Simulation summary

[RPBE on rescaled r²SCAN geometries] cubic platinum dialuminide (No. 225), freestanding NW (wire axis ∥ [100], D = 0.82 nm), wire stoichiometry Al12Pt6, 18 atoms in the 1D unit cell: N(E_F) = 0.363 states/(eV atom)
[RPBE on rescaled r²SCAN geometries] W2N (I41/amd), free-standing 0.93 nm diameter [100] nanowire, 24 atoms per repeat, as W16N8: N(E_F) = 0.490 states/(eV atom)
[DFT (r2SCAN)] trigonal Al3Cu2 (No. 164), freestanding 0.41-nm-thick (11-20)-oriented thin film, 2-atomic-layer-thick film: N(E_F) = 0.291 states/(eV atom)
[PBEsol on rescaled r²SCAN geometries] cubic purple plague (No. 225), freestanding 1.1-nm-thick (100)-oriented thin film, 7 atomic layers, symmetric Al termination: N(E_F) = 0.376 states/(eV atom)
[PBEsol + non-self-consistent spin-orbit coupling on rescaled r²SCAN geometries] orthorhombic palladium monosilicide (No. 62), freestanding NW (wire axis ∥ [010], D = 1.36 nm), wire stoichiometry Pd17Si17, 34 atoms in the 1D unit cell: N(E_F) = 0.448 states/(eV atom)
[r²SCAN on rescaled PBEsol geometries] cubic nickel (No. 225), freestanding NW (wire axis ∥ [111], D = 0.47 nm), 10 atoms in one repeat length (remark: a lower magnetic state may have been missed): N(E_F) = 0.439 states/(eV atom)
[r²SCAN on PBEsol geometries] tetragonal copper dialuminide (No. 140), randomly distributed B interstitials, concentration of 6.2 per 100 host sites (remark: the interstitials may not be on their most stable site): N(E_F) = 0.27 states/(eV atom)
[DFT (PBEsol)] hexagonal ruthenium (No. 194), Ge randomly substituted for Ru, concentration of 12.0 per 100 host sites: N(E_F) = 0.85 states/(eV atom)
[DFT (PBEsol)] cubic hafnium nitride (No. 225), Ru randomly substituted for Hf, 2.9 defects per 100 lattice sites, i.e. 6% of the Hf sublattice (remark: many defects may have changed form on relaxing): N(E_F) = 0.30 states/(eV atom)
[PBEsol on rescaled r²SCAN geometries] tetragonal zirconium trialuminide (No. 139), freestanding NW (wire axis ∥ [110], D = 0.56 nm), D0₂₃ structure, 8 atoms per repeat unit, composition Al6Zr2 (remark: partly reconstructed from the ideal cut): N(E_F) = 0.940 states/(eV atom)
[DFT (PBEsol)] cubic cobalt aluminide (No. 221), randomly distributed O interstitials, concentration of 2.8 per 100 lattice sites, magnetic moments initialized parallel (remark: the interstitials may not be on their most stable site): N(E_F) = 0.39 states/(eV atom)
[r²SCAN on PBEsol geometries] cubic aluminum (No. 225), Mo randomly substituted for Al, concentration of 5.8 per 100 host sites: N(E_F) = 0.38 states/(eV atom)
[DFT (r2SCAN)] orthorhombic dinickel silicide (No. 62), freestanding NW (wire axis ∥ [001], D = 0.64 nm), wire stoichiometry Ni14Si7, 21 atoms in the 1D unit cell (remark: magnetic here, unlike the bulk, perhaps spuriously; functionals differ widely on its moments; another spin state competes; another spin state is nearly tied, and may conduct very differently): N(E_F) = 0.371 states/(eV atom)
[RPBE on rescaled r²SCAN geometries] cubic AlOs (No. 221), freestanding 0.45-nm-thick (100)-oriented thin film, 3 atomic layers, symmetric Al termination (remark: the relaxation wasn't fully converged): N(E_F) = 0.492 states/(eV atom)
[LDA on PBEsol geometries] cubic ruthenium aluminide (No. 221), Rh randomly substituted for Ru, 25.0 defects per 100 lattice sites, i.e. 50% of the Ru sublattice: N(E_F) = 0.41 states/(eV atom)
[r²SCAN on PBEsol geometries] cubic tungsten (No. 229), Cr randomly substituted for W, concentration of 6.0 per 100 host sites: N(E_F) = 0.42 states/(eV atom)
[DFT (PBEsol)] W48Si12C40 in amorphous form, from a melt-quench simulation (remark: some light atoms bonded to each other; a learned potential made the glass): electronic density of states at the Fermi energy = 0.40 states/(eV atom)
[LDA on PBEsol geometries] CoSi2 (Fm-3m), randomly placed Ir atoms on Co sites, 2.9 per 100 lattice sites, or 9% of the Co sites: N(E_F) = 0.32 states/(eV atom)
[DFT (r2SCAN)] orthorhombic iridium monosilicide (No. 62), freestanding NW (wire axis ∥ [001], D = 0.86 nm), wire stoichiometry Ir13Si13, 26 atoms in the 1D unit cell: N(E_F) = 0.404 states/(eV atom)
[PBEsol on rescaled r²SCAN geometries] tetragonal niobium arsenide (No. 109), freestanding 0.68-nm-thick (112)-oriented thin film, asymmetric slab of 6 atomic layers, ordered N adlayer (3.2 atoms/nm²) on the Nb-terminated top surface (remark: functionals differ widely on its moments): density of states at the Fermi energy per conductor atom = 0.764 states/(eV atom)
[r²SCAN on PBEsol geometries] cubic AlIr (No. 221), randomly distributed N interstitials, 11.8 per 100 lattice sites, initial site selected by a machine-learning potential (remark: the interstitials may not be on their most stable site; many interstitials left their starting site): N(E_F) = 0.21 states/(eV atom)
[DFT (r2SCAN)] hexagonal palladium silicide (No. 189), freestanding NW (wire axis ∥ [2-1-10], D = 0.96 nm), wire stoichiometry Pd22Si11, 33 atoms in the 1D unit cell (remark: partly reconstructed from the ideal cut): N(E_F) = 0.758 states/(eV atom)
[PBEsol on rescaled r²SCAN geometries] hexagonal tantalum disilicide (No. 180), freestanding 1.09-nm-thick (0001)-oriented thin film, 5-atomic-layer-thick film: N(E_F) = 0.755 states/(eV atom)
[PBEsol + non-self-consistent spin-orbit coupling on rescaled r²SCAN geometries] cubic osmium monosilicide (No. 221), freestanding 0.83-nm-thick (110)-oriented thin film, 4-atomic-layer-thick film: N(E_F) = 0.461 states/(eV atom)